iron(II) fluoride (FeF2) in P4_2/mnm, No. 136, (001) surface, 5.6-Å-thick slab by GGA-PBE (remark: not the ground state) → largest atomic spin magnetic moment 3.678 μB
LiCr3O8 in Pnnm, neutral Cr vacancy (4-fold site), 48-atom cell by r²SCAN (remark: not the ground state) → largest atomic spin magnetic moment 2.285 μB
lonsdaleite (C) in P63/mmc, neutral C vacancy, 72-atom cell by r²SCAN → largest atomic spin magnetic moment 0.328 μB
AlCrMnO6V in R3, No. 146 by HSEsol → largest atomic spin magnetic moment 3.951 μB